DFT results

According to GGA-PBEsol, ordered MgPbS0.5Se1.5 [P3m1] has a volume of 30.8 Å³ per atom. At the AM05 level, In2 Mg1 Se4 [I-42m] (remark: doubtful: it includes the strain energy of another functional's geometry) shows a formation energy of -0.71 eV per atom. At the HSE06 level, BaFeRhP2 [I-4m2] shows a bulk modulus of 99 GPa. According to HSE06, La1 Mg1 Ni2 Sb2 [P-3m1] has a lowest optical phonon at the zone centre (negative if imaginary) of 78.23 cm⁻¹. At the r²SCAN level, KLuSe2 [P-3m1] (+2% biaxial strain in the (10-10) plane, other dimensions held) shows a lowest optical phonon at the zone centre (negative if imaginary) of 71.22 cm⁻¹, a mean electronic relative permittivity of 4.877 and a long-wavelength refractive index (mean over directions) of 2.208. According to HSE06, Ba6 S3 Se5 Zr1 [Fmm2] (remark: doubtful: it includes the strain energy of another functional's geometry) has a formation energy of -2.15 eV per atom. At the LDA level, L12 PtNi3 [Pm-3m] (-1% equibiaxial strain in (110)) (remark: doubtful) shows a volume of 11.2 Å³ per atom. According to LDA, InGaPAs [R3m] has a volume of 23.6 Å³ per atom. At the HSE06 level, Sc3Ni2Zn [P4/mmm] shows a volume of 16.7 Å³ per atom. At the r²SCAN+D3(BJ) level, ordered TiPtS3Te0.5Se0.5 [Cm] (remark: doubtful: the gap is so narrow that the bands may be inverted) shows a mean electron effective mass of 0.56 electron masses. At the HISS level, Bi1 In1 Sb2 Se2 Te4 [Pm] shows a calculated band gap of 0.56 eV. At the N12 level, Au1 Pt7 [Fm-3m] (remark: doubtful) shows a density of states within about 0.2 eV of the Fermi level of 1.574 states/eV per atom. At the MACE-MPA-0 (machine-learned potential) level, Bi4 Ge1 Mg2 Pb1 [I-4] (remark: without LO-TO splitting) shows a highest zone-center phonon frequency of 244 cm⁻¹. At the HSE06 level, Al3 As4 In3 Sb2 [P3m1] shows a formation energy of -0.37 eV per atom. According to PET-OMAD-S (machine-learned potential), ordered Zr2In0.5Ga0.5 [I422] has a shear modulus (Hill average) of 52.57 GPa, a Young's modulus (Hill average) of 134.2 GPa, an elastic constant C11 of 160.7 GPa, an elastic constant C12 of 53.51 GPa, an elastic constant C13 of 78.39 GPa and an elastic constant C33 of 158.9 GPa. According to HSE06, Cu1 K3 O2 [Ibam] has a density of 2.897 g/cm³, a mean distance to the nearest neighbour of 2.242 Å, a lattice constant a of 5.955 Å, a lattice constant b of 11.57 Å, a lattice constant c of 7.082 Å and a mean distance from the Cu site to its 2 nearest neighbours of 1.847 Å.